First-principles data

crystal	symmetry	theory	average current spin polarisation with electron–phonon scattering alone [%]	highest spin polarisation of the phonon-limited conductivity along any direction [%]	magnitude of the mean phonon-limited current spin polarization [%]	electron-phonon resistivity at room temperature along the direction of highest conductivity [micro-ohm cm]
intermetallic Gd2Co2Zn	Immm, orthorhombic	DFT (PBEsol)	-14	15	14	49.36
ThFe5	P6/mmm	DFT (PBEsol)	2	5	2	25.76
intermetallic Fe2Co3Al	Cmmm, orthorhombic	DFT (PBEsol)	89	95	89	4.59
intermetallic Sc3In	Pm-3m, cubic	DFT (PBEsol)	-49	49	49	41.36
C14 TiZn2	-	DFT (PBEsol)	0.00	23	0.00	43.51
intermetallic Co2MnPb	Fm-3m, cubic	DFT (PBEsol)	57	57	57	7.65
inverse Heusler Fe2CoGa	-	DFT (PBEsol)	71	71	71	9.58
intermetallic YMn4Ga4Al4	I4/mmm, tetragonal	DFT (PBEsol)	21	23	21	40.47
GdNi3	R-3m	DFT (PBEsol)	-46	47	46	54.22
WMn2B4 (tungsten manganese boride)	Immm, orthorhombic	DFT (PBEsol)	38	54	38	10.15
FeCo2B	Pnma	DFT (PBEsol)	87	91	87	24.56
intermetallic Mn3Pd3Au2	Cmmm, orthorhombic	DFT (PBEsol)	-3	11	3	10.82